First-principles data

methylated amorphous SiO2 (a model of SiOCH), with 2.8 Si-CH3 and 1.4 OH per nm², methanethiol adsorbed, 1.45 nm² cell, gas at 10 Pa; transition-state theory on rev-vdW-DF2//r2SCAN+rVV10 (remark: not checked against measurements; one patch of a glass that a learned potential made; the slab may have a lower form); log10 of the equilibrium fractional coverage by the intact molecule at 250 °C, ignoring reactions -6.9